Computed values

Calculations on Ru at the In position in zinc-blende indium monophosphide (No. 216) with r2SCAN+rVV10 yield a closest ruthenium–phosphorus distance, charge state +1 of 2.29 angstrom, an off-center distance of the Ru dopant, charge state +1 of 0.04 angstrom, a closest ruthenium–phosphorus distance, charge state 0 of 2.29 angstrom and an off-center distance of the Ru dopant, charge state 0 of 0.04 angstrom.